{"compound": "PtRh2Ni3Al6", "space_group": "Pmm2, no. 25", "system": "(100) in-plane biaxial strain of +4.5%", "method": "GGA-PBEsol", "maximum first-shell bond length around rhodium [Å]": 3.144, "strain component in the direction normal to (100) [%]": -3.850}
{"compound": "LiRh3", "space_group": "Imm2, no. 44", "system": "(100) in-plane biaxial strain of +1.6%", "method": "GGA-PBE", "maximum first-shell bond length around rhodium [Å]": 2.764, "strain component in the direction normal to (100) [%]": -0.869}
{"compound": "RhPtO4", "space_group": "Pmmm, no. 47", "system": "(001) in-plane biaxial strain of -2.4%", "method": "GGA-PBE", "maximum first-shell bond length around rhodium [Å]": 2.003, "strain component in the direction normal to (001) [%]": 1.442}
{"compound": "Ru11Rh", "space_group": "Amm2, no. 38", "system": "(010) in-plane biaxial strain of -1.2%", "method": "r²SCAN", "maximum first-shell bond length around rhodium [Å]": 2.724, "strain component in the direction normal to (010) [%]": 0.803}
{"compound": "Ru2Rh", "space_group": "Cmcm", "method": "r²SCAN", "maximum first-shell bond length around rhodium [Å]": 2.719}
{"compound": "RhCu3", "space_group": "Cmmm, no. 65", "system": "(001) in-plane biaxial strain of -1.5%", "method": "GGA-PBEsol", "maximum first-shell bond length around rhodium [Å]": 2.634, "strain component in the direction normal to (001) [%]": 1.676}